- P21/c ZrO2 with 12.5% of the cations replaced by Sc, charge-balanced by O vacancies at 3.12% site concentration, zero stress, one Zr28Sc4O62 special quasirandom structure (SQS): DFT (LDA) (remark: not checked against measurements) ε∞ (mean) 5.17
- Al3V (I4/mmm), off-center Cl on the V site, D0_22 structure: RPBE + defect scattering theory (remark: not checked against measurements; only the initial slope, as a whole at.% may add far less) Δρ0,avg/c in the dilute limit 142 μΩ cm per at.%
- pristine (100) facet of NiO, recoil ejection of O from the surface, outward normal impulse on an outermost oxygen atom bound to the surface via 5 nickel neighbors, 1.38 nm² simulation cell at 0 K: HSE06 on r2SCAN geometries (remark: not checked against measurements) energy cost of removing a neutral oxygen atom with all atomic positions fixed 6.96 eV
- reaction Ru(MeCp)2(g) + 32/3 H2(g) → Ru(s) + 19/6 C2H4(g) + 17/3 CH4(g): CCSD(T) with measured sublimation enthalpies 298 K reaction enthalpy -4.32 eV
- splitting of SiI2OCH3* into CH3O* and SiI2* on the NbSi2(10-12) surface with silicon as the outermost layer: harmonic transition-state theory on r2SCAN+rVV10//rev-vdW-DF2 (remark: the same calculation in rev-vdW-DF2 missed its lab check on barriers; the surface itself rearranges) log₁₀(k_−1/s⁻¹), reverse step, per site with θ = 1 for each reacting adsorbate, T = 300 °C 6.3
- CaPdIn2 (Cmcm), r2SCAN-optimized geometry with lattice parameters a < c < b: DFT-PBEsol ballistic-limit conductance per cross-sectional area, current crossing the (111) plane 0.494 ×10¹⁵ S/m²
- Cu(100) with Si in a quarter of its top layer: r2SCAN+rVV10 (remark: the added element's arrangement is assumed) d-band center position of Cu in the first atomic layer, with EF as zero -2.78 eV
- InGaZnO4 with an amorphous structure, O atom (bonded to 1 In, 2 Ga and 1 Zn; to 1 In and 2 Ga without the defect; 3.59 Å from the defect) at interstitial H (charge -1; as a hydroxyl; nearest metals Zn at 2.5 Å, Ga at 2.6 Å, Ga at 2.6 Å, Zn at 2.7 Å and In at 3.0 Å): LAK on r2SCAN geometries (remark: such values missed their lab check; a learned potential made the glass; it may ionize in a larger cell; metals trap two of the electrons, and in HSE06 such forms are almost never as stable as charge +1; includes a lasting rearrangement of the glass) ¹⁷O quadrupolar coupling constant C_Q -3.93 MHz
- bare W(110), reaction MoCl5 → MoCl4* + Cl* at a full inhibitor layer of butylamine (bound by BuNH2 → C4H10N* + ½ H2; 6.1 per nm²), less one molecule per cell,, 1.48 nm² cell: r2SCAN+rVV10 (remark: other bonds change too; the inhibitors move aside, over an unknown barrier) qB(reacting Mo, TS) from Bader charge analysis 0.94 e, qB(reacting Cl, TS) from Bader charge analysis -0.63 e
- CHCCH adsorbed on the Mo(321) surface: RPBE//rev-vdW-DF2 (remark: the same calculation in rev-vdW-DF2 missed its lab check) E_f (vs. CH4(g), H2(g)) 3.13 eV
- TiN (100), bare, reaction MoF6 → MoF5* + F* at a full inhibitor layer of pyridine (bound by pyridine → C5H4N* + ½ H2; 4.5 per nm²), lateral cell area: 1.78 nm²: r2SCAN+rVV10 (remark: not checked against measurements; from a constrained structure, not a true saddle; the top may be a constrained point on the way into the layer) transition-state level, with the zero of energy at the separated reactants -1.63 eV, change in transition-state energy on inhibition, inhibited minus uninhibited, most favourable site on each surface 2.94 eV
- amorphous In-Zn oxide (In:Zn = 1:3), O atom (neighbours Zn at 1.89 Å (which has 4 O), Zn at 1.93 Å (4 O), Zn at 1.95 Å (4 O), Zn at 1.96 Å (4 O)), defect-free, quenched sample 4, 1 eV broadening, energy scale calibrated to ZnO's measured peak: r2SCAN with a full core hole (remark: such values missed their lab check; a learned potential made the glass) X-ray absorption onset E_onset at the O K edge (0.25 Mb criterion) 532.27 eV, O K-edge XAS centroid (528–548 eV) 539.09 eV, O K-edge NEXAFS peak position (1st of 3) 535.0 eV, photon energy of O K-edge absorption peak 2 of 3 537.9 eV, energy position of peak 3 of 3 in the O K-edge absorption spectrum 543.7 eV